formula & case & theory & remark & O K-edge absorption intensity at the top of peak 1 of 4 (as a cross section) [Mb] & cross section at the 2nd of 4 maxima in the O K-edge NEXAFS [Mb] & O K-edge XAS peak height (absolute cross section, 3rd of 4 peaks) [Mb] & O K-edge absorption cross section at the 4th of 4 peaks [Mb] \\
\hline
amorphous-phase InGaZnO$_{4}$ & O atom (neighbours Ga at 1.84 Å (which has 4 O), Zn at 1.93 Å (4 O), Zn at 2.05 Å (4 O); 2.95 Å from the defect) at an O vacancy (charge 0; the missing O was bonded to 1 Ga and 3 Zn; nearest metals Zn at 1.7 Å, Zn at 1.8 Å, Ga at 1.8 Å, Zn at 2.6 Å and In at 3.4 Å), broadened by 1 eV, energy scale aligned to the experimental peak of ZnO & LAK with a full core hole on r²SCAN geometries & not checked against measurements; a learned potential made the glass & 1.22 & 0.83 & 0.73 & 0.37 \\